Calculated properties

crystal, space group, case, functional, remark, result
(0001)-oriented wurtzite-type AlN between Ru(0001) electrodes at zero bias, -, "8 cation planes thick, hcp Ru strained to fit the film, abrupt single-domain model, with 1 N added for each outermost cation at its top interface, polarized toward the top interface, planes counted from the interface that the polarization points away from", r2SCAN+rVV10, not checked against measurements, out-of-plane polar displacement of cations relative to anions in cation layer 7 0.59 Å; out-of-plane polar displacement of cations relative to anions in cation layer 8 0.59 Å
m-ZrO₂, -, "Cl_{O}-Sc_{Zr} pair, charge -1, spin 1/2, on the O site with 3 Zr at a mean 2.09 Å, about C1 symmetry, nucleus: Zr with 7 O at 2.03 to 2.30 Å, 4.0 Å from the atom with the most spin", DD-PBE0 on HSE06 geometries, "hardly checked against measurements for such a metal; much of the isotropic part may be the PAW potential's error; the isotropic part is numerically unsure by about 3 MHz; the orbital term is left out, and may be large; the isotropic part lacks core polarization", isotropic hyperfine parameter a for zirconium-91 4.86 MHz
the reaction HfCl4(g) + 3 SiH4(g) → HfSi(s) + 2 SiCl2(g) + 6 H2(g), -, -, RPBE//rev-vdW-DF2, "this method missed its lab check, putting depositions too far uphill", electronic contribution to the reaction energy 3.81 eV; reaction Gibbs energy at 200 °C with all gaseous species at partial pressures of 1 bar 1.31 eV; reaction Gibbs energy at 300 °C with all gaseous species at partial pressures of 1 bar 0.84 eV; reaction Gibbs energy at 400 °C with all gaseous species at partial pressures of 1 bar 0.36 eV
"thermal ALD of MoSi2 on Si-terminated hexagonal MoSi2(10-11) from Mo(N(CH3)2)4, then SiH4, then H2", -, "doses: 10 Pa for 2 s then 100 Pa for 10 s then 100 Pa for 10 s, with 5 s purges", a mean-field microkinetic model on optB88-vdW//rev-vdW-DF2 (worse than guessing on published processes), "this model missed its lab check; growth from the precursor alone may be false; the model has no sink for the precursor's carbon, so any that stays limits growth; saturation is unsure, as dense layers rebuild the surface; unlimited, CVD-like growth from an endless supply of gas, with solid C favoured; the amount may depend on the film's assumed reach; the precursor alone deposits more if its residues can form a compound", "net GPC (Mo, 400 °C) 3200 atoms/nm²; net GPC (Si, 400 °C) 6400 atoms/nm²"
amorphous Ga-Zn mixed oxide with a molar Ga-to-Zn ratio of 1:5, -, "O atom (bonded to 4 Zn; 2.62 Å from the defect) at interstitial H (charge -1; as H on metal; nearest metals Zn at 1.6 Å, Zn at 1.7 Å, Zn at 3.1 Å, Zn at 3.5 Å and Ga at 3.5 Å)", DFT (r2SCAN), such values missed their lab check; a learned potential made the glass; usually not the lowest form at this charge; includes a lasting rearrangement of the glass, NQCC C_Q for ¹⁷O 2.48 MHz; asymmetry ηQ of the quadrupole coupling tensor 0.61
BiSbTe₃, P2/m, "W_{Bi} defect, ordered alloy", r2SCAN+rVV10, -, "net atomic charge of W from Bader analysis, defect charge state +3 1.02 e; net atomic charge of W from Bader analysis, defect charge state 0 0.88 e"
H loss from Si₃H₈* to give SiH₃SiH₂SiH₂* and H* on the Si-terminated (112) facet of tetragonal-phase WSi₂ already carrying 18.5 W adatoms per nm², -, surface cell area 1.24 nm², RPBE//rev-vdW-DF2, "an adsorbate has partly split; an adsorbed state may be short-lived; the layer is metastable; no saddle, as the path falls straight to the products; a reactant or product has no intact minimum; further bonds break past the saddle", proposed-path E_max relative to infinitely separated product adsorbates 0.13 eV
bare Mo(110), -, "N atom (bonded to 2 C and Si, and to Mo of the surface) of intact adsorbed SiH2(NMe2)2, coverage 0.89 per nm²", PBEsol ΔSCF on r2SCAN+rVV10 geometries, not checked against measurements, "core-level N 1s binding-energy shift (relative to N bonded to 2 C and Si in gaseous SiH2(NMe2)2, after adding the adsorbate-free surface's work function) -0.39 eV"
amorphous In-Zn mixed oxide with a molar In-to-Zn ratio of 2:1, -, "Zn atom (bonded to 4 O; 3.14 Å from the defect) at interstitial H (charge -1; as H on metal; nearest metals Zn at 2.0 Å, In at 2.0 Å, Zn at 2.0 Å, Zn at 2.3 Å and Zn at 3.1 Å)", DFT (r2SCAN), "not checked against measurements; a learned potential made the glass; it may ionize in a larger cell; usually not the lowest form at this charge; without the cell's charged background, about 0.2 eV higher per unit of positive charge; with the core hole its sign may differ", initial-state chemical shift of the Zn 1s binding energy from its mean in the defect-free film 0.17 eV; initial-state ΔBE(Zn 1s) vs. the same atom without the defect 0.02 eV
Mo diffusion along the Σ3 (111)[1-10] symmetric tilt grain boundary in bcc W, -, -, RPBE, the same calculation in r2SCAN missed its lab check, "ΔE_sub of Mo relative to the most stable Mo state there 0.00 eV; energy of the Mo_W–V_W pair relative to the most stable Mo state there 1.28 eV; interstitial or interstitialcy Mo defect energy, with the most stable Mo state there as zero 0.93 eV"
CH₃ on Al₃Ta(110) with Al termination and an Ta precoverage of 17.9 per nm², -, surface cell area 1.4 nm², rev-vdW-DF2, -, net QTAIM charge on the adsorbate -0.57 e; change in surface work function after adsorption -0.08 eV; highest-frequency harmonic mode of the adsorbate 2969 cm-1
bare Co(0001), -, "surface Co atom (bonded to 9 Co, and to C of the adsorbate; 0.1 Å above the adsorbate-free surface's top heavy atom; one of 3 alike) beside reacted COS (split into CO (on Co) and S (on Co)), coverage 1.19 per nm²", PBEsol ΔSCF on r2SCAN+rVV10 geometries, "its lab check passed, but had no case like this; other products may be lower; about the mean of a spin-split line", Co 2p3/2 BE shift from the substrate signal -0.14 eV
adsorbate-free Ta(110), -, "Br atom (bonded to 4 Ta of the surface) of reacted HBr (split into Br (on Ta) and H (on Ta)), at a coverage of 0.81/nm²", RPBE ΔSCF on r2SCAN+rVV10 geometries, not checked against measurements; other products may be lower, ΔBE(Br 3d5/2) vs. Br bonded to H in HBr(g) (adsorbate-free surface work function Φ added) -2.54 eV
"hydroxylated α-Al2O3(0001), with 5.1 terminal OH and 5.1 bridging OH per nm²", -, "C atom (in C9H24HfN3; bonded to 3 H and C; one of 3 alike) of the adsorbed product of the step O-H* + Hf(NEtMe)4 → O-Hf(NEtMe)3* + HNEtMe, coverage 0.73 per nm²", HSE06 ΔSCF on r2SCAN+rVV10 geometries, "its lab check passed, but had no case like this; the product may have lower forms", binding energy Eb of the carbon 1s level with respect to the vacuum level of the surface without adsorbates (calibrated to one measured line) 289.71 eV
WC, P6̄m2, "Brᵢ defect, ground-state site, kick-out geometry with Br on the C site, Br neighbors: 6 W and 9 C, matrix C shifted off-lattice", DFT (r2SCAN), -, smallest ħω of the three localized Br modes in a rigid host lattice 37 meV; second-lowest of the three local vibrational mode energies of Br (host atoms fixed) 39 meV; highest vibrational mode energy ħω of Br (host atoms fixed) 40 meV
diamond-cubic Ge, Fd-3m, "Ta on Ge's site, charge +1, Ta relaxed off the site, like an interstitial beside a vacancy, no free-carrier scattering, 1e20 defects/cm³", PBEsol (partly with r2SCAN force constants) + T-matrix and Boltzmann transport, "the same calculation in r2SCAN missed its lab check on dopants that give free carriers; from a small supercell, whose images affect the defect strongly; the host's gap nearly or wholly closes in this functional; the force constants are rough; sensitive to a small gap between the defect's levels", mean defect-induced phonon scattering rate at 0.5 THz 0.23 ns⁻¹; mean defect-induced phonon scattering rate at 1 THz 29 ns⁻¹; mean defect-induced phonon scattering rate at 1.5 THz 49 ns⁻¹; mean defect-induced phonon scattering rate at 2 THz 110 ns⁻¹; mean defect-induced phonon scattering rate at 3 THz 140 ns⁻¹; mean defect-induced phonon scattering rate at 4 THz 200 ns⁻¹